At the r2SCAN meta-GGA level, a Co$_{Ga}$ center in ordered Ga$_{0.75}$Al$_{0.25}$P in P$\bar{4}$3m, No. 215 (ordered alloy) (remark: this charge state isn't settled) shows a nearest-neighbor Co-P distance (charge state 0) of 2.24 angstrom and a Co dopant offset from the lattice site at q = 0 of 0.00 angstrom.